DFT results

PtAuSn2 [P-3m1]; DFT (PBE); V/N: 22.2 A^3/atom